Calculated properties

r2SCAN+rVV10 predicts that a Ti atom (bonded to 4 F, and to Ni of the surface) of intact adsorbed TiF4 on bare NiAl(110) surface (coverage 1.08 per nm²) has a d_min(Ti–F) of 1.77 Å, a longest Ti–F bond length of 2.00 Å, a Ti–Ni bond length to the surface of 2.24 Å and a vertical position with respect to the top non-H surface atom prior to adsorption of 2.0 Å.